(110) Lu4Pd3 surface [I4/mmm, #139]
functional: r2SCAN
surface energy γ: 1.1 J m-2

(01-11) C5N15Si4Zr16 surface [P3m1, #156]
functional: r2SCAN
remark: perhaps lowered by a distortion
surface energy γ: 2.3 J m-2

(-112) As4BrC12F31N12 surface [P1, #1]
functional: r²SCAN+rVV10
surface energy γ: 0.1 J m-2

HfW2O6 [Pbcn], (001) surface
functional: r2SCAN
remark: perhaps lowered by a distortion
surface energy γ: 0.8 J m-2